[EAM (force field)] γ-TiCu (space group P4/nmm), +1.5% biaxial strain in the (110) plane: lowest optical phonon frequency at Γ (imaginary shown as negative) = 153.2 cm-1
[r²SCAN] tetragonal TaNi₆Sn (space group P4/mmm): lowest optical phonon frequency at Γ (imaginary shown as negative) = 116.6 cm-1
[MACE-MPA-0 (machine-learned potential)] tetragonal magnesium selenate (MgSeO₄) (space group I-4): lowest optical phonon frequency at Γ (imaginary shown as negative) = 84.93 cm-1
[PBEsol] rhombohedral Al₂B₅N₆P (space group R3m), +3% biaxial strain in the (0001) plane, other dimensions held: lowest optical phonon frequency at Γ (imaginary shown as negative) = 110.7 cm-1
[r²SCAN] cubic TaNiSi (space group F-43m), at 15 GPa: lowest optical phonon frequency at Γ (imaginary shown as negative) = 268.1 cm-1
[PBEsol] ZnSiSb2 (space group I-42d), +1% biaxial strain in the (100) plane: lowest optical phonon frequency at Γ (imaginary shown as negative) = 53.70 cm-1
[MACE-MPA-0 (machine-learned potential)] orthorhombic Hf₃NbC₂N₂ (space group Pmm2): lowest optical phonon frequency at Γ (imaginary shown as negative) = 106.7 cm-1
[r²SCAN] tetragonal RbKTe (space group P4/nmm): lowest optical phonon frequency at Γ (imaginary shown as negative) = 41.67 cm-1, lattice thermal conductivity at 300 K, averaged over x, y and z = 0.658 W/m-K, 300 K lattice thermal conductivity (LTC) transverse to the c axis = 0.699 W/m-K, c-axis phonon thermal conductivity κph at T = 300 K = 0.576 W/m-K, average lattice thermal conductivity of the isotopically pure crystal at 300 K = 0.662 W/m-K